Computed values

crystal; space group; case; functional; result
Zr2NiGa3; Cm; -; DFT (r2SCAN); "mass density 7.52 g/cm^3; formation energy ΔEcp relative to the most competing phases 20 meV atom⁻¹; atomisation energy per atom 4.74 eV/atom; total density of states (TDOS) at EF 0.46 per eV per atom"
MgPtF6; R-3, #148; -; DFT (r2SCAN); magnetization M 0.00 Bohr magnetons per atom
(10-17) Sc2S surface; R-3m, #166; -; r2SCAN+rVV10; work function Φ 3.22 eV
Mg4Ir7Ge6; Im-3m; -; DFT (r2SCAN); ΔEf -0.48 eV/atom
Nd3B2N4; Immm; (101) surface; DFT (PBEsol); specific surface energy 1.57 J/m²
Ni3Zn22; C2/m, #12; -; DFT (r2SCAN); "mass density 7.89 g/cm^3; formation energy ΔEcp relative to the most competing phases -1 meV atom⁻¹; atomisation energy per atom 1.99 eV/atom; total density of states (TDOS) at EF 0.16 per eV per atom"
(1 0 0) Rb2SeCl4 surface; P4/mmm, #123; -; DFT (r2SCAN); specific surface energy 0.17 J/m²
(1 1 0) Gd3Pt surface; Pnma, #62; -; DFT (r2SCAN); specific surface energy 1.02 J/m²
Co23Rh24PtAs24; Pm; -; DFT (r2SCAN); "mass density 10.29 g/cm^3; formation energy ΔEcp relative to the most competing phases 126 meV atom⁻¹; atomisation energy per atom 4.61 eV/atom; total density of states (TDOS) at EF 0.54 per eV per atom"
Th3TlC; Pm-3m, #221; -; r2SCAN+rVV10; B0 92 GPa
Rb8Ta6O19; I4/m, #87; -; DFT (r2SCAN); cell volume per atom 19.4 Å³/atom
(0001) AlSiPo surface; R-3m, #166; -; DFT (r2SCAN); specific surface energy 0.04 J/m²